Computed values

When the (10-12) facet of AlPt2Th (space group P63/mmc, hexagonal) is calculated with r²SCAN, the electron work function is 3.93 eV.

We ran r²SCAN on the (100) facet of Zr4HfO (space group C2/c, monoclinic) and found that its electron work function is 3.57 eV.